First-principles data

Task: estimate the r2SCAN with HSE06 band edges result for substitutional Al on the Ti site in rutile O₂Ti in P4₂/mnm (in the growth that favours it most, with chemical potentials relative to the elements of -6.62 eV for Al and -7.76 eV for Ti) (remark: not checked against measurements).
Answer: defect formation energy of the +1 charge state for EF at the valence band edge 1.64 eV

Q: What does r²SCAN give for a pair made of substitutional P on the Si site and substitutional P on the Si site in sinoite (N₂OSi₂) (charge -2, C1 symmetry, local vibrational mode: the 2nd highest of 2, mostly of atoms other than the defect's P, in a phonon gap)?
A: The normalized kinetic energy distribution (KED) weight in the mode for a neighboring N atom 1.66 Å away from the defect's P is 0.31, the fraction of the mode's kinetic energy on a nearby Si atom (larger contribution of 2 such atoms) is 0.17, the normalized kinetic energy distribution (KED) weight in the mode for a neighboring N atom 1.53 Å away from the defect's P is 0.11, the normalised kinetic energy distribution (KED) weight of the Si atom contributing less to the mode out of 2 nearby is 0.09, the fraction of the mode's kinetic energy localized on the defect's P atom is 0.08 and the normalized kinetic energy distribution (KED) weight in the mode for a neighboring N atom 1.70 Å away from the defect's P is 0.07.

Task: estimate the LDA result for layered hexagonal (held flat) AlN with Zn on 16.7% of the cation sites and Si on 16.7% of the cation sites (clamped to the wurtzite phase's (0001) plane at 0% biaxial strain, one quasi-random Al32Zn8Si8N48 cell) (remark: not checked against measurements).
Answer: lattice parameter a 3.079 Å and cell length c 4.522 Å

Q: What does r2SCAN with semicore states give for an O atom (bonded to 1 In and 2 Ga at 1.90 to 2.16 Å) in a-In–Ga–Zn–O with cation ratio In:Ga:Zn = 2:3:1 (defect-free, quenched sample 6) (remark: such values missed their lab check; a learned potential made the glass)?
A: The ¹⁷O C_Q is 3.78 MHz.

Q: What does PBE0-D3(BJ) on r2SCAN+rVV10 geometries give for one Kr atom in amorphous phase of Al₃O₃N (at one cell's bottleneck, in a ring of 5 Al, 3 N and 2 O atoms, centred 1.85 Å from the nearest atom of the undisturbed glass, closest contact Kr to Al 2.33 Å) (remark: not checked against measurements; a learned potential made the glass; bonds of the glass change; a lower path may be missing)?
A: The permeation energy barrier ΔE_perm (top of the easiest pathway through the glass, with the free gas as zero) is 7.43 eV and the activation energy for diffusion, from the most stable site to the top of the easiest path through the glass is 4.78 eV.

Q: What does r²SCAN give for an O atom (neighbours Ga at 1.84 Å (which has 4 O), Ga at 1.85 Å (4 O), Ga at 2.10 Å (4 O); 2.41 Å from the defect) at interstitial H (charge -1; as H on metal; nearest metals Ga at 1.6 Å, Zn at 1.8 Å, Ga at 2.9 Å, Ga at 3.2 Å and Zn at 3.2 Å) in amorphous Ga-Zn oxide (Ga:Zn = 2:1) (remark: such values missed their lab check; a learned potential made the glass; usually not the lowest form at this charge)?
A: The ¹⁷O C_Q is 6.29 MHz and the quadrupole asymmetry parameter η is 0.65.

Task: estimate the PBEsol ΔSCF on r2SCAN+rVV10 geometries result for an I atom (bonded to Ti; one of 4 alike) of intact adsorbed TiI4 on Si(100)-(2×1), with one OH and one H on each dimer, and every OH on the same side of the row (coverage 0.85 per nm²) (remark: not checked against measurements; the surface is metastable, as it has a lower form; less sure, as electrons probably drifted into a level that the hole pulls down).
Answer: core-level I 3d5/2 binding-energy shift (relative to I bonded to Ti in gaseous titanium tetraiodide) -2.05 eV

Task: estimate the HSE06 result for a pair made of substitutional Al on the Si site and a C interstitial in 4H-CSi (in its lowest form at each charge) (remark: its two charges lie on unlike sites or axes; not checked against measurements).
Answer: (+1/0) charge transition level above the VBM at -1.5% hydrostatic volume change 1.471 eV, (+1/0) charge transition level above the VBM at +1.5% hydrostatic volume change 1.471 eV, (+1/0) charge transition level above the VBM at -2% biaxial strain in the (001) plane 1.749 eV, (+1/0) charge transition level above the VBM at +2% biaxial strain in the (001) plane 1.090 eV, (+1/0) charge transition level above the VBM at -1% strain under uniaxial stress along [100], most favorable defect orientation 1.408 eV and (+1/0) charge transition level above the VBM at +1% strain under uniaxial stress along [100], most favorable defect orientation 1.254 eV

Task: estimate the r2SCAN on r2SCAN+rVV10 geometries result for a C atom (bonded to 3 H and C; one of 4 alike) of intact adsorbed Hf(NEtMe)4 on uncovered (111) face of iridium (coverage 0.63 per nm²).
Answer: net Bader charge of the carbon atom in the ground state 0.00 e and range (max − min) of C 1s shifts over like atoms in the initial-state approximation 0.41 eV

Task: estimate the HSE06 ΔSCF on r2SCAN+rVV10 geometries result for a surface Ge atom (bonded to 3 Ge, and to N of the adsorbate; 0.3 Å below the adsorbate-free surface's top heavy atom) beside reacted Ta(NMe2)5 (split into C8H24N4Ta (on Ge) and C2H6N (on Ge)) on bare (100)-oriented germanium surface with asymmetric dimers in a primitive (2×2) pattern (coverage 0.78 per nm²) (remark: its lab check passed, but had no case like this; a 3p hole stands in for the 3d one; other products may be lower).
Answer: Ge 3d5/2 binding energy (referenced to the vacuum level of the adsorbate-free surface, calibrated to one measured line) 33.81 eV and germanium 3d5/2 core-electron binding energy shift (ΔCEBE) from the same level in the substrate -0.02 eV

Task: estimate the harmonic transition-state theory on RPBE//rev-vdW-DF2 result for the reaction Ru(acac)2(CO)2* → Ru(acac)2(CO)* + CO* on Ru(0001) precovered with 5.0 O per nm² (1.59 nm² cell, acac: acetylacetonate) (remark: any barrier to entering the layer is left out; may be too fast, as any rise to the separated fragments isn't counted).
Answer: log10 of the probability of reaction per impinging gas molecule at 300 °C, provided the layer does not block it -20.1

Q: What does optB88-vdW//rev-vdW-DF2 give for H₂O* + Cl* -> HCl* + OH* on Al/Ru-terminated RuAl (110) (remark: not checked against measurements)?
A: The reaction energy with each species adsorbed separately is 0.68 eV.